Calculated properties

Q: What does r2SCAN give for a (0001)-oriented surface of hexagonal InGaO$_3$ (terminated by a half layer of GaO, with O beneath)?
A: The specific surface energy is 1.65 J/m².

Q: What does r²SCAN+rVV10 give for Ba$_3$Bi$_2$Te$_2$S$_4$ (R-3m)?
A: The electron affinity of the monolayer is 4.54 eV, the layer thickness d (between outermost atomic centres) is 18.11 Å, the strain ε of the layer when freed from the bulk is -0.2 %, the interlayer d-spacing of the bulk is 21.11 Å and the shortest interlayer contact distance d$_{min}$ is 3.97 Å.

Task: estimate the r²SCAN with HSE06 band edges result for Li replacing Cd (LiCd) in Mg$_2$HgCdS$_4$ (I-42m) (in the growth environment that most promotes this defect).
Answer: formation energy ΔE$_f$ with the Fermi level at the center of the bandgap 0.41 eV

Task: estimate the r²SCAN with HSE06 band edges result for an interstitial Cu atom (Cu$_{i}$) in alpha-quartz SiO$_2$ (P3$_2$21).
Answer: luminescence band width at 300 K for capture of a hole by the defect with charge -1 0.77 eV

Q: What does r²SCAN+rVV10 give for a (01-1)-oriented surface of C$_8$H$_{11}$NO$_7$ (P-1) (H-terminated, with O, a half layer of H, a half layer of H, H, NHO, H$_2$O and H$_3$O beneath)?
A: The specific surface energy is 0.23 J/m².

Q: What does r²SCAN+rVV10 with HSE06 band edges give for N replacing S (NS) in BaZnSnS$_4$ (Fdd2) (16b site (0.03, 0.38, 0.63))?
A: The emission FWHM at 300 K for electron capture in charge state 0 is 0.45 eV.

Task: estimate the r2SCAN result for a random alloy of Co0.75Zn0.25Pt (P4/mmm).
Answer: V/N 13.7 Å³/atom

Q: What does r²SCAN with HSE06 band edges give for a N-on-Al antisite (NAl) in zinc-blende AlN?
A: The (1+/2+) thermodynamic transition level above the valence band edge is 1.43 eV, the (1+/2+) thermodynamic transition level below the conduction band edge is 3.12 eV, the (0/1+) thermodynamic transition level above the valence band edge is 2.40 eV, the (0/1+) thermodynamic transition level below the conduction band edge is 2.15 eV, the (1-/0) thermodynamic transition level above the valence band edge is 3.08 eV and the (1-/0) thermodynamic transition level below the conduction band edge is 1.48 eV.